Calculated properties

compound & space group & method & atomic volume [A^3/atom] \\
\hline
LiAu$_8$ & I4/mmm & r2SCAN & 17.0 \\
BaMg4P & Cmcm & r2SCAN & 24.5 \\